{"formula": "m-zirconia", "case": "Ge–O complex (Ge_Zr–O_i), net charge 0, at the O lattice position having 4 Zr atoms 2.15 to 2.27 Å away", "xc": "DFT (r2SCAN)", "mean Bader charge on 2 Zr atoms at 3.1 Å from the defect centre [e]": 2.67, "Bader charge on a single O atom at 3.6 Å from the defect centre [e]": -1.32, "Bader charge on a single Zr atom at 3.7 Å from the defect centre [e]": 2.66, "Bader charge on a single O atom at 3.7 Å from the defect centre [e]": -1.37, "Bader charge on a single Zr atom at 3.9 Å from the defect centre [e]": 2.66, "Bader charge on a single Zr atom at 4.0 Å from the defect centre [e]": 2.67}